Calculated properties

At the r2SCAN meta-GGA level, an O atom (bonded to 2 Ga and 1 Zn; 2.83 Å from the defect) at an O vacancy holding one H (charge +1; as H on metal; the missing O was bonded to 1 In and 3 Zn; nearest metals Zn at 1.9 Å, Zn at 1.9 Å, Zn at 2.3 Å, In at 2.4 Å and Ga at 3.6 Å) in a-InGaZnO4 obtained at a quenching rate of 270 K ps⁻¹ (remark: not checked against measurements; a learned potential made the glass; without the cell's charged background, about 0.2 eV higher per unit of positive charge; with the core hole its sign may differ) shows an initial-state ΔBE(O 1s) vs. the O mean in the defect-free film of 0.64 eV and an initial-state O 1s core-level binding energy shift relative to the same atom in the defect-free structure of 0.06 eV.